DFT-r2SCAN run on Rh2PtS4 [I4_1/amd, tetragonal], neutral Xe at an interstitial site, 28-atom cell finished: largest displacement of a host atom = 1.518 Å
DFT-r2SCAN run on Ni4La2MgGe3 [P-4m2, tetragonal], neutral Ge self-interstitial, 30-atom cell (remark: doubtful: a label or description may not fit the structure that was computed) finished: largest displacement of a host atom = 2.306 Å
DFT-PBEsol run on Mg2IrSi2 [P4/mbm], neutral Ir interstitial, 40-atom cell finished: largest displacement of a host atom = 1.963 Å
DFT-r2SCAN run on LaZnSi [I41md], neutral H interstitial, 30-atom cell finished: largest displacement of a host atom = 0.034 Å